{"formula": "ordered HgTe0.8S0.2", "sg": "R3m", "case": "conduction electrons", "xc": "r2SCAN + spin-orbit coupling", "remark": "The undoped crystal's own electrons and holes change the coefficient by 10 μV/K or more up to 10¹⁹ per cm³ at 300 K, up to 10²⁰ at 600 K and up to 10²⁰ at 900 K, and the second set's often at heavier doping and lower temperature too. Those values hang on the gap, and on giving electrons and holes the same relaxation time. r2SCAN usually makes a gap too narrow", "600 K Seebeck coefficient when doped to 1e+18 carriers per cubic centimeter [uV/K]": -9}
{"formula": "Ca3Rh8B6", "sg": "Fmmm", "case": "conduction electrons", "xc": "r2SCAN + spin-orbit coupling", "remark": "The undoped crystal's own electrons and holes change the coefficient by 10 μV/K or more up to 10²¹ per cm³ at 300 K, up to 10²¹ at 600 K and up to 10²¹ at 900 K, and the second set's often at heavier doping and lower temperature too. Those values, of which some even have their sign reversed, hang on the overlap, and on giving electrons and holes the same relaxation time. r2SCAN can close a real gap", "600 K Seebeck coefficient when doped to 1e+20 carriers per cubic centimeter [uV/K]": 0}
{"formula": "CuC2NH2Br", "sg": "P-1", "case": "mobile holes (h⁺)", "xc": "HSE06 + spin-orbit coupling", "600 K Seebeck coefficient when doped to 1e+18 carriers per cubic centimeter [uV/K]": 717, "600 K Seebeck coefficient when doped to 1e+19 carriers per cubic centimeter [uV/K]": 519, "600 K Seebeck coefficient when doped to 1e+20 carriers per cubic centimeter [uV/K]": 319, "600 K Seebeck coefficient when doped to 1e+21 carriers per cubic centimeter [uV/K]": 111}
{"formula": "BaCa2Te3", "sg": "P-3m1", "case": "mobile holes (h⁺)", "xc": "HSE06 + spin-orbit coupling", "600 K Seebeck coefficient when doped to 1e+21 carriers per cubic centimeter [uV/K]": 42}
{"formula": "LaTe3 (lanthanum tritelluride)", "sg": "Cmcm", "case": "conduction electrons", "xc": "r2SCAN + spin-orbit coupling", "remark": "The undoped crystal's own electrons and holes change the coefficient by 10 μV/K or more up to 10²¹ per cm³ at 300 K, up to 10²¹ at 600 K and up to 10²¹ at 900 K, and the second set's often at heavier doping and lower temperature too. Those values hang on the overlap, and on giving electrons and holes the same relaxation time. r2SCAN can close a real gap. HSE06 gives these bands no gap", "600 K Seebeck coefficient when doped to 1e+21 carriers per cubic centimeter [uV/K]": -2}
{"formula": "rock salt lanthanum nitride", "case": "mobile holes (h⁺)", "xc": "HSE06 + spin-orbit coupling", "600 K Seebeck coefficient when doped to 1e+18 carriers per cubic centimeter [uV/K]": 605, "600 K Seebeck coefficient when doped to 1e+19 carriers per cubic centimeter [uV/K]": 483, "600 K Seebeck coefficient when doped to 1e+20 carriers per cubic centimeter [uV/K]": 293, "600 K Seebeck coefficient when doped to 1e+21 carriers per cubic centimeter [uV/K]": 134}
{"formula": "Ge2Sb2Se5", "sg": "P-3m1", "case": "mobile holes (h⁺)", "xc": "HSE06 + spin-orbit coupling", "600 K Seebeck coefficient when doped to 1e+21 carriers per cubic centimeter [uV/K]": 87}
{"formula": "Sr6Bi2O11", "sg": "P1", "case": "conduction electrons", "xc": "r2SCAN + spin-orbit coupling", "600 K Seebeck coefficient when doped to 1e+18 carriers per cubic centimeter [uV/K]": -518, "600 K Seebeck coefficient when doped to 1e+19 carriers per cubic centimeter [uV/K]": -321, "600 K Seebeck coefficient when doped to 1e+20 carriers per cubic centimeter [uV/K]": -143, "600 K Seebeck coefficient when doped to 1e+21 carriers per cubic centimeter [uV/K]": -28}
{"formula": "Sr3Ca3SnS8", "sg": "R-3m", "case": "mobile holes (h⁺)", "xc": "HSE06 + spin-orbit coupling", "600 K Seebeck coefficient when doped to 1e+18 carriers per cubic centimeter [uV/K]": 687, "600 K Seebeck coefficient when doped to 1e+19 carriers per cubic centimeter [uV/K]": 489, "600 K Seebeck coefficient when doped to 1e+20 carriers per cubic centimeter [uV/K]": 299, "600 K Seebeck coefficient when doped to 1e+21 carriers per cubic centimeter [uV/K]": 145}
{"formula": "Al(OH)2Cl·2H2O", "sg": "C2/c", "case": "holes", "xc": "HSE06 + spin-orbit coupling", "remark": "The holes are so heavy that they may hop rather than move in bands, which the calculation assumes", "600 K Seebeck coefficient when doped to 1e+18 carriers per cubic centimeter [uV/K]": 876, "600 K Seebeck coefficient when doped to 1e+19 carriers per cubic centimeter [uV/K]": 678, "600 K Seebeck coefficient when doped to 1e+20 carriers per cubic centimeter [uV/K]": 480, "600 K Seebeck coefficient when doped to 1e+21 carriers per cubic centimeter [uV/K]": 281}
{"formula": "C-type lanthana", "case": "conduction electrons", "xc": "r2SCAN + spin-orbit coupling", "600 K Seebeck coefficient when doped to 1e+21 carriers per cubic centimeter [uV/K]": -33}
{"formula": "Rb2As3", "sg": "Fmmm", "case": "conduction electrons", "xc": "HSE06 + spin-orbit coupling", "600 K Seebeck coefficient when doped to 1e+18 carriers per cubic centimeter [uV/K]": -712, "600 K Seebeck coefficient when doped to 1e+19 carriers per cubic centimeter [uV/K]": -516, "600 K Seebeck coefficient when doped to 1e+20 carriers per cubic centimeter [uV/K]": -324, "600 K Seebeck coefficient when doped to 1e+21 carriers per cubic centimeter [uV/K]": -159}
{"formula": "ordered Mg0.8Cd0.2S", "sg": "P3m1", "case": "conduction electrons", "xc": "HSE06 + spin-orbit coupling", "600 K Seebeck coefficient when doped to 1e+18 carriers per cubic centimeter [uV/K]": -414, "600 K Seebeck coefficient when doped to 1e+19 carriers per cubic centimeter [uV/K]": -217, "600 K Seebeck coefficient when doped to 1e+20 carriers per cubic centimeter [uV/K]": -49}
{"formula": "tetradymite-type Bi2TeSe2", "case": "mobile holes (h⁺)", "xc": "r2SCAN + spin-orbit coupling", "remark": "The undoped crystal's own electrons and holes change the coefficient by 10 μV/K or more up to 10¹⁹ per cm³ at 300 K, up to 10²⁰ at 600 K and up to 10²⁰ at 900 K, and the second set's often at heavier doping and lower temperature too. Those values, of which some even have their sign reversed, hang on the gap, and on giving electrons and holes the same relaxation time. r2SCAN usually makes a gap too narrow. HSE06 gives these bands a gap of 0.19 eV", "600 K Seebeck coefficient when doped to 1e+18 carriers per cubic centimeter [uV/K]": -38}
{"formula": "Bi2Ge2Te5", "sg": "R3m", "case": "mobile holes (h⁺)", "xc": "r2SCAN + spin-orbit coupling", "remark": "The undoped crystal's own electrons and holes change the coefficient by 10 μV/K or more up to 10¹⁹ per cm³ at 300 K, up to 10²⁰ at 600 K and up to 10²⁰ at 900 K, and the second set's often at heavier doping and lower temperature too. Those values, of which some even have their sign reversed, hang on the overlap, and on giving electrons and holes the same relaxation time. r2SCAN can close a real gap. HSE06 gives these bands no gap", "600 K Seebeck coefficient when doped to 1e+18 carriers per cubic centimeter [uV/K]": -4}
{"formula": "titanium aluminum carbide 312 MAX phase", "case": "conduction electrons", "xc": "HSE06 + spin-orbit coupling", "600 K Seebeck coefficient when doped to 1e+21 carriers per cubic centimeter [uV/K]": 5}